Calculated properties

r²SCAN gives the (100) surface of CaRu2C2 in I4/mmm (7.5 Å film) a surface energy σ of 1.49 J/m^2.

PET-MAD-S 1.6 (machine-learned potential) predicts that the (11-20) surface of NaHgF3 in R3c (5.9 Å film) has a surface energy σ of 0.32 J/m^2.

r²SCAN gives HfTi₂C₂ (112̄0) in No. 166 (4.7 Å film) a surface energy σ of 2.99 J/m^2.

r²SCAN predicts that Ti₂Sn (001) in No. 62 (12.8 Å film) has a surface energy σ of 1.82 J/m^2.

r2SCAN+D4 predicts that BeHgS₂ (112̄0) in No. 160 (5.6 Å film) has a surface energy σ of 0.35 J/m^2.

GGA-PBEsol gives GeTe (100) in No. 83 (11.1 Å film) a surface energy σ of 0.13 J/m^2.

GGA-PBEsol predicts that Nb₁₀Ge₇ (112̄0) in No. 162 (7.8 Å film) has a surface energy σ of 2.35 J/m^2.

HSE12s predicts that MgRhSi₂ (010) in No. 63 (17.9 Å film) (remark: doubtful: it includes the strain energy of another functional's geometry) has a surface energy σ of 1.23 J/m^2.

MACE-MPA-0 (machine-learned potential) predicts that the (110) surface of K2NaCrF6 in Fm-3m (5.8 Å film) has a surface energy σ of 0.51 J/m^2.

HISS gives Cu₃Ge (311) in No. 221 (11.0 Å film) (remark: doubtful: it includes the strain energy of another functional's geometry) a surface energy σ of 1.28 J/m^2.

HSE12s predicts that the (110) surface of CoPtNi2Al2 in P4mm (8.0 Å film) (remark: doubtful: it includes the strain energy of another functional's geometry) has a surface energy σ of 1.38 J/m^2.

r2SCAN+SOC gives ordered Ta₀.₈₇₅Nb₀.₁₂₅ (100) in No. 139 (4.6 Å film) (remark: doubtful: it includes the strain energy of another functional's geometry) a surface energy σ of 2.57 J/m^2.

GGA-PBEsol gives MgRuIn₂ (010) in No. 63 (10.5 Å film) a surface energy σ of 0.83 J/m^2.

r2SCAN+SOC predicts that V₆Ga₂C (101) in No. 139 (4.4 Å film) (remark: doubtful: it includes the strain energy of another functional's geometry) has a surface energy σ of 2.29 J/m^2.

HSE gives ZnSe (112̄0) in No. 160 (8.0 Å film) a surface energy σ of 0.33 J/m^2. As measured, ZnSe (F-43m) has a surface energy of 0.6 J/m² ((110) face, fracture energy, fracture experiments).

mBEEF predicts that YPdGe₂ (001) in No. 63 (4.3 Å film) (remark: doubtful: it includes the strain energy of another functional's geometry) has a surface energy σ of 1.06 J/m^2.

r²SCAN predicts that Cs₂HfCl₄Br₂ (001) in No. 12 (12.2 Å film) has a surface energy σ of 0.06 J/m^2.

r2SCAN+SOC gives the (10-10) surface of TiPdAl in P63/mmc (15.4 Å film) (remark: doubtful: it includes the strain energy of another functional's geometry) a surface energy σ of 2.06 J/m^2.

HSE predicts that the (10-11) surface of IrCo in R-3m (6.8 Å film) (remark: doubtful: it includes the strain energy of another functional's geometry) has a surface energy σ of 2.36 J/m^2.

HSE12s predicts that Au₂Sn (101) in No. 139 (13.6 Å film) (remark: doubtful: it includes the strain energy of another functional's geometry) has a surface energy σ of 0.67 J/m^2.

HSE predicts that RuPt (101̄1) in No. 166 (7.0 Å film) (remark: doubtful: it includes the strain energy of another functional's geometry) has a surface energy σ of 2.37 J/m^2.

GGA-PBEsol predicts that the (010) surface of CdHgSe2 in Cm (8.7 Å film) has a surface energy σ of 0.26 J/m^2.

r2SCAN+SOC gives the (110) surface of Ti3InAl2 in P4/mmm (4.0 Å film) a surface energy σ of 1.68 J/m^2.

HSE predicts that TiRh₄Al₅ (110) in No. 123 (4.2 Å film) (remark: doubtful: it includes the strain energy of another functional's geometry) has a surface energy σ of 2.09 J/m^2.

GGA-PBEsol gives Ti₅CrRh₄ (110) in No. 123 (6.3 Å film) a surface energy σ of 2.27 J/m^2.

BEEF-vdW predicts that Sr₆ZnBi₂ (101̄0) in No. 189 (7.6 Å film) (remark: doubtful: it includes the strain energy of another functional's geometry) has a surface energy σ of 0.42 J/m^2.

r²SCAN predicts that VMo₆ (0001) in No. 166 (6.3 Å film) has a surface energy σ of 3.30 J/m^2.

MACE-MPA-0 (machine-learned potential) gives the (100) surface of Ni6SnTeSe in I4mm (3.7 Å film) a surface energy σ of 1.08 J/m^2.

r²SCAN predicts that Zr₂FeSi₂ (010) in No. 12 (5.8 Å film) (remark: doubtful: the cells may be in different spin or electronic states, so their differences needn't come from the stated change) has a surface energy σ of 2.31 J/m^2.

PET-MAD-S 1.6 (machine-learned potential) gives ScAgSn (101̄0) in No. 186 (7.9 Å film) a surface energy σ of 1.37 J/m^2.

HSE predicts that AgInS₂ (100) in No. 31 (10.3 Å film) (remark: doubtful: it includes the strain energy of another functional's geometry) has a surface energy σ of 0.26 J/m^2.

MACE-MPA-0 (machine-learned potential) gives B1 AgCl (001) (16.3 Å film) a surface energy σ of 0.14 J/m^2.